| Compound | Symmetry | Theory | Remark | ΔEf [eV/atom] |
|---|---|---|---|---|
| RuPtNi2 | I-4m2 | LDA | doubtful: it includes the strain energy of another functional's geometry | 0.02 |
| Al2S2Te | C2/m | SevenNet-l3i5+D3(BJ) (machine-learned potential) | - | -0.85 |